Simulation summary

At the DFT-PBEsol level, RbMgBi (space group P4/nmm) shows an electron effective mass of 0.06 m_0.

At the DFT-r2SCAN level, Rb2SrCr2O8 (space group R-3m) shows an electron effective mass of 2.96 m_0.

At the DFT-PBEsol level, NaHCl2 (space group Pnnm) shows an electron effective mass of 0.42 m_0.

According to revTPSS, SnPbHgO2Cl2 (space group Cm) has an electron effective mass of 0.54 m_0.

At the DFT-PBEsol level, Ir4Sb4Te3S (space group R3) (remark: doubtful) shows an electron effective mass of 0.40 m_0.

According to DFT (LDA), BeCdSe2 (space group I-42d) has an electron effective mass of 0.14 m_0.

At the SOGGA level, Ba4Bi2S (space group I4/mmm) shows an electron effective mass of 0.14 m_0.

According to DFT-r2SCAN, InSeO3F (space group P-1) has an electron effective mass of 0.73 m_0.

According to optPBE-vdW, MgTiO3 perovskite (space group Pnma) has an electron effective mass of 0.93 m_0.

At the DFT-PBEsol level, Ba3Si2GeO9 (space group R-3m) shows an electron effective mass of 0.39 m_0.

At the DFT-r2SCAN level, BaSrTa2N2O4 (space group Cm) shows an electron effective mass of 0.48 m_0.

According to HSE06+D3, a sheet of WSTe (space group Pm) (2 layers) has an electron effective mass of 0.44 m_0.